Crystal & Symmetry & Functional & Result \\
\hline
Ga5Rh & Cmcm & r2SCAN & ε″ (interband, 3 eV) 18; ε″ (interband, 5 eV) 8.6 \\
Ni2AsS2 & P63/mmc & r2SCAN+rVV10 & ε″ (interband, 0.5 eV) 40; ε″ (interband, 0.75 eV) 38; ε″ (interband, 1 eV) 24; ε″ (interband, 1.25 eV) 35; ε″ (interband, 1.5 eV) 23; ε″ (interband, 2 eV) 18 \\
ScCs2Te3 & Cmcm & r2SCAN+rVV10 & ε″ (interband, 0.5 eV) 0.00; ε″ (interband, 0.75 eV) 0.00; ε″ (interband, 1 eV) 0.09; ε″ (interband, 1.25 eV) 0.28; ε″ (interband, 1.5 eV) 0.37; ε″ (interband, 2 eV) 0.75 \\
LaRuGeSi2 & I4mm & r2SCAN & ε″ (interband, 3 eV) 15; ε″ (interband, 5 eV) 11 \\
Pd2NbGe3 & Pmc2_1 & r2SCAN & ε″ (interband, 3 eV) 16; ε″ (interband, 5 eV) 12 \\
Rh2NiMg8 & C2/m & r2SCAN & ε″ (interband, 0.5 eV) 52; ε″ (interband, 0.75 eV) 53; ε″ (interband, 1 eV) 37; ε″ (interband, 1.25 eV) 23; ε″ (interband, 1.5 eV) 20; ε″ (interband, 2 eV) 16 \\
Ga2Ta2Zr & P4/mbm & r2SCAN & ε″ (interband, 3 eV) 15; ε″ (interband, 5 eV) 10 \\
PtFeHf2 & P4/mmm & r2SCAN & ε″ (interband, 3 eV) 12; ε″ (interband, 5 eV) 10 \\
Ag2MgSc2 & P4/mbm & r2SCAN & ε″ (interband, 0.5 eV) 61; ε″ (interband, 0.75 eV) 45; ε″ (interband, 1 eV) 38; ε″ (interband, 1.25 eV) 21; ε″ (interband, 1.5 eV) 17; ε″ (interband, 2 eV) 14 \\
Co4MnVSi2 & R-3m & r2SCAN & ε″ (interband, 0.5 eV) 26; ε″ (interband, 0.75 eV) 19; ε″ (interband, 1 eV) 16; ε″ (interband, 1.25 eV) 21; ε″ (interband, 1.5 eV) 25; ε″ (interband, 2 eV) 14 \\
In4AgRh5 & P4/mmm & r2SCAN & ε″ (interband, 3 eV) 11; ε″ (interband, 5 eV) 8.5 \\
CuNiCo2 & P4mm & r2SCAN & ε″ (interband, 0.5 eV) 53; ε″ (interband, 0.75 eV) 64; ε″ (interband, 1 eV) 48; ε″ (interband, 1.25 eV) 32; ε″ (interband, 1.5 eV) 26; ε″ (interband, 2 eV) 16 \\
Fe2TmO4 & C2/m & r2SCAN+U & ε″ (interband, 3 eV) 0.75; ε″ (interband, 5 eV) 2.3 \\
Y6GeP2S3 & C2/m & r2SCAN & ε″ (interband, 3 eV) 6.3; ε″ (interband, 5 eV) 6.9 \\
SrRhGa11 & C2/m & r2SCAN & ε″ (interband, 0.5 eV) 136; ε″ (interband, 0.75 eV) 100; ε″ (interband, 1 eV) 70; ε″ (interband, 1.25 eV) 58; ε″ (interband, 1.5 eV) 46; ε″ (interband, 2 eV) 30 \\
Sn4AuIr3Sr2 & P-4m2 & r2SCAN & ε″ (interband, 3 eV) 7.0; ε″ (interband, 5 eV) 6.4 \\
AlCu2YSi & I4mm & r2SCAN & ε″ (interband, 3 eV) 13; ε″ (interband, 5 eV) 8.6 \\
Ga2PdHf6 & P-62m & r2SCAN & ε″ (interband, 0.5 eV) 58; ε″ (interband, 0.75 eV) 32; ε″ (interband, 1 eV) 22; ε″ (interband, 1.25 eV) 17; ε″ (interband, 1.5 eV) 19; ε″ (interband, 2 eV) 20 \\
Mg7Ag2Au2 & Imm2 & r2SCAN & ε″ (interband, 3 eV) 7.8; ε″ (interband, 5 eV) 2.2 \\
CuIrZrHf & F-43m & r2SCAN & ε″ (interband, 3 eV) 6.8; ε″ (interband, 5 eV) 13 \\
SbSe2 & P-3m1 & r2SCAN+rVV10 & ε″ (interband, 3 eV) 14; ε″ (interband, 5 eV) 12 \\
Ta7Nb2Pd & P-1 & r2SCAN & ε″ (interband, 3 eV) 15; ε″ (interband, 5 eV) 15 \\
GaCo2La6 & Immm & r2SCAN & ε″ (interband, 0.5 eV) 73; ε″ (interband, 0.75 eV) 61; ε″ (interband, 1 eV) 51; ε″ (interband, 1.25 eV) 40; ε″ (interband, 1.5 eV) 32; ε″ (interband, 2 eV) 23 \\
MoNb4Si3 & I4/mcm & r2SCAN & ε″ (interband, 3 eV) 17; ε″ (interband, 5 eV) 12 \\